First-principles data

[PBEsol ΔSCF on r2SCAN+rVV10 geometries] bare (110) face of NiAl, surface Ni atom (bonded to 6 Al and 3 Ni, and to C and Ni of the adsorbate; level with the adsorbate-free surface's top heavy atom; one of 2 alike) beside intact adsorbed Ni(CO)4, 1.08 nm⁻² coverage (remark: its lab check passed, but had no case like this; partly dissociated, with a bond stretched by over 18%; at best metastable, as a reacted form is lower): BE(Ni 2p3/2) relative to the Fermi edge with single-line experimental calibration = 853.64 eV, ΔBE(Ni 2p3/2) vs. the substrate peak = 0.77 eV